Ni₂Al₃ (space group P3̄m1), ruthenium diffusing by the vacancy mechanism, substitutional on the Ni site, paired with V_Ni by RPBE on r2SCAN geometries (remark: not checked against measurements; the whole cell distorts, so it may depend on the cell's size; activation energies built on it missed their lab check) → Em in the (001) plane 2.47 eV, upper limit on the migration energy for diffusion in all three dimensions 2.56 eV, E_saddle,max (solute hops) − E_min (solute–vacancy pair) 2.47 eV
Pt adatom on a freestanding GaS monolayer by r2SCAN+rVV10 (remark: an unsure charge correction; such values missed their lab check) → double acceptor level (−/2−) above Ev 3.11 eV, double acceptor level (−/2−) below Ec -0.30 eV, (-1/-2) transition level referenced to vacuum -3.39 eV